Calculated properties

GAM predicts that PtCoCu2Al6 (space group P3m1) has a formation energy of -0.12 eV per atom.